Calculations on Au2 Ba4 Hf1 O8 Sc2 (space group I4/mmm, tetragonal) with TASK yield a calculated TASK band gap indirectness (E_dir − E_g) of 0.51 eV. Calculations on CsLu3Zr2N6 (space group P-3m1) with DFT-r2SCAN yield a calculated lowest direct bandgap of 1.54 eV. With r2SCAN+rVV10, we obtain for Bi2 N5 Zr6 (space group R-3m, rhombohedral) a magnetic moment of 0.00 μB per atom. Calculations on Sc2 Se1 Sn2 Sr1 (space group Pmmn, orthorhombic) with r2SCAN+rVV10 yield a bulk modulus B of 65 GPa.